First-principles data

At the rev-vdW-DF2 level, O in place of one Ru atom 0.2 Å below the Ru/Si-terminated CsCl-type RuSi(110) surface (O relaxes off the site) shows a distance from O to the nearest Ru of 2.08 Å.
According to r2SCAN+rVV10, a ferroelectric Pca2_1 ZrO₂(001) film sandwiched between Ti-terminated TiN(111) electrodes under short-circuit conditions (8 cation planes thick, rock-salt TiN strained to fit the film, abrupt single-domain model, polarization counted from cubic fluorite, with 1/2 O added and 1/2 H added for each outermost cation at its top interface, polarized toward the top interface, at the interface that the polarization points toward) (remark: not checked against measurements; the film reconstructed here) has an areal density of contacts from the film's H to the electrode's Ti of 3.8 per nm², a shortest length of contacts from the film's H to the electrode's Ti of 1.99 Å, a mean length of contacts from the film's H to the electrode's Ti of 2.05 Å, an areal density of contacts from the film's O to the electrode's Ti of 33.8 per nm², a shortest length of contacts from the film's O to the electrode's Ti of 2.07 Å and a mean length of contacts from the film's O to the electrode's Ti of 2.18 Å.
According to HSE06 hybrid DFT, Ca on Y's site in orthorhombic YF3 in Pnma (with the pure elements as reservoirs) (remark: a lower state may be missing; a hybrid suits this metal reservoir poorly; not checked against measurements) has a formation energy with Fermi level in mid gap of 2.37 eV, a most stable charge with Fermi level in mid gap of -1 e, a formation energy with Fermi level at valence band top (charge +1) of 6.09 eV, a formation energy with Fermi level at valence band top (charge 0) of 6.44 eV and a formation energy with Fermi level at valence band top (charge -1) of 7.49 eV.
According to HSE06 ΔSCF, an In atom (bonded to 6 O at 2.11 to 2.32 Å; 4.3 Å from the defect's centre; 2.1 Å into the amorphous In2O3 from the interface) at an In vacancy with added 3 H (charge +6; 3.0 Å into the amorphous In2O3 from the interface) in a stack of amorphous HfO2 on amorphous In2O3 (remark: atoms' shifts narrowly missed their lab check; one small model of the interface; includes a wider rearrangement of the stack; an unsure alignment) has a core-level In 3d binding-energy shift (relative to the mean line inside the amorphous In2O3 without the defect) of 0.54 eV.